According to DFT-PBEsol, Cu$_{3}$PS$_{4}$ (P-43m) has a lowest Γ-point phonon frequency excluding acoustic modes (imaginary reported as negative) of 72.85 cm⁻¹. According to MACE-MPA-0 (machine-learned potential), La6Al2O (Fm-3m) has a lowest Γ-point phonon frequency excluding acoustic modes (imaginary reported as negative) of 19.99 cm⁻¹. According to DFT-r2SCAN, K$_{2}$HgCl$_{4}$ (C2/m) has a lowest Γ-point phonon frequency excluding acoustic modes (imaginary reported as negative) of 32.92 cm⁻¹. According to PET-MAD-S 1.6 (machine-learned potential), CaYAg2Sn2 (P-3m1) has a lowest Γ-point phonon frequency excluding acoustic modes (imaginary reported as negative) of -53.49 cm⁻¹. At the MACE-MPA-0 (machine-learned potential) level, Ta3SnGe5 (C2) shows a lowest Γ-point phonon frequency excluding acoustic modes (imaginary reported as negative) of 87.73 cm⁻¹. According to PET-OMat-S (machine-learned potential), CrRu$_{2}$ZnCd (Pmmn) has a lowest Γ-point phonon frequency excluding acoustic modes (imaginary reported as negative) of 21.37 cm⁻¹. According to PET-OMat-S (machine-learned potential), CaAl$_{2}$As$_{2}$ (R-3m) has a lowest Γ-point phonon frequency excluding acoustic modes (imaginary reported as negative) of 88.91 cm⁻¹. According to MACE-MPA-0 (machine-learned potential), Pt$_{3}$Cu$_{7}$ (Amm2) has a lowest Γ-point phonon frequency excluding acoustic modes (imaginary reported as negative) of 72.00 cm⁻¹. At the DFT-PBEsol level, BeCd$_{6}$S$_{7}$ (R3) shows a lowest Γ-point phonon frequency excluding acoustic modes (imaginary reported as negative) of 53.72 cm⁻¹. At the MACE-MPA-0 (machine-learned potential) level, Ru2IrO6 (P-3m1) shows a lowest Γ-point phonon frequency excluding acoustic modes (imaginary reported as negative) of 122.7 cm⁻¹. At the rev-vdW-DF2 level, H$_{3}$Se$_{2}$ (P1) shows a lowest Γ-point phonon frequency excluding acoustic modes (imaginary reported as negative) of 48.82 cm⁻¹. According to r2SCAN+D3(BJ), C4H8N10O8 (P-1) (at 1 GPa) has a lowest Γ-point phonon frequency excluding acoustic modes (imaginary reported as negative) of 57.78 cm⁻¹. According to DFT-HSE06, ReO$_{3}$ (P6/mmm) (cell parameters taken from WO$_{3}$) has a lowest Γ-point phonon frequency excluding acoustic modes (imaginary reported as negative) of 79.19 cm⁻¹. According to PET-OMAD-S (machine-learned potential), BaSBr (Immm) has a lowest Γ-point phonon frequency excluding acoustic modes (imaginary reported as negative) of 48.13 cm⁻¹. According to EAM (force field), TiCuNi$_{3}$Al (Amm2) (remark: doubtful: it relaxed to a cell whose proportions differ from the given one's by over 8%) has a lowest Γ-point phonon frequency excluding acoustic modes (imaginary reported as negative) of -32.25 cm⁻¹. According to GFN1-xTB (tight binding), Ga4Al2P3As3 (Pm) has a lowest Γ-point phonon frequency excluding acoustic modes (imaginary reported as negative) of 49.84 cm⁻¹. At the DFT-PBEsol level, MgSbAlTe4 (I-4) shows a lowest Γ-point phonon frequency excluding acoustic modes (imaginary reported as negative) of 35.88 cm⁻¹. At the PET-OMat-S (machine-learned potential) level, Pt2ZnPb2 (P-3m1) shows a lowest Γ-point phonon frequency excluding acoustic modes (imaginary reported as negative) of 54.60 cm⁻¹. At the PET-OMat-S (machine-learned potential) level, Fe$_{2}$NiZnP (P4/mmm) (remark: not the ground state) shows a lowest Γ-point phonon frequency excluding acoustic modes (imaginary reported as negative) of -121.5 cm⁻¹. At the SevenNet-0 (machine-learned potential) level, HfZr$_{3}$Pb$_{2}$As$_{2}$ (P3m1) shows a lowest Γ-point phonon frequency excluding acoustic modes (imaginary reported as negative) of 51.97 cm⁻¹. According to PET-MAD-S 1.6 (machine-learned potential), Ba2Li2HfS5 (C2/m) has a lowest Γ-point phonon frequency excluding acoustic modes (imaginary reported as negative) of 46.83 cm⁻¹. At the DFT-PBEsol level, Sb$_{2}$SSe$_{2}$ (Cc) shows a lowest Γ-point phonon frequency excluding acoustic modes (imaginary reported as negative) of 30.72 cm⁻¹. According to GFN1-xTB (tight binding), GaB$_{3}$N$_{3}$As (P3m1) has a lowest Γ-point phonon frequency excluding acoustic modes (imaginary reported as negative) of 104.6 cm⁻¹. According to MACE-MPA-0 (machine-learned potential), CaGeS$_{2}$O$_{8}$ (R-3m) has a lowest Γ-point phonon frequency excluding acoustic modes (imaginary reported as negative) of -134.8 cm⁻¹.